First-principles data

We ran GFN1-xTB (tight binding) on In2AlGa5B2P10 in Cm (remark: doubtful: it includes the strain energy of another functional's geometry) and found that its energy of mixing from InGa3BP5 and InAl3BP5 in the R3m structure is -7.083 meV/atom.